When the band of the scissor of BH2 bonded to Ge and Si (one mode per cell) at the reacting site after the step BH3(g) → BH2* + H* (at the two atoms of one dimer (bare Si and bare Ge)) on otherwise hydrogen-saturated 2×1 silicon (001) surface (2.4 nm² surface cell) is calculated with r2SCAN+rVV10 (remark: the product may have lower forms), the harmonic wavenumber is 1076 cm-1 and the harmonic wavenumber with D in place of H is 811 cm-1.

We ran r2SCAN+rVV10 on the band of the bend of OH bonded to Si (the lower in wavenumber of 2 such; one mode per cell) at the reacting site before the step O-H* + Hf(OMe)4 → O-Hf(OMe)3* + MeOH on α-cristobalite SiO2(101) with 4.9 single silanols per nm² (1.6 nm² cell) (remark: such values missed their lab check in r2SCAN+rVV10) and found that its harmonic wavenumber is 903 cm-1 and its harmonic wavenumber with D in place of H is 659 cm-1.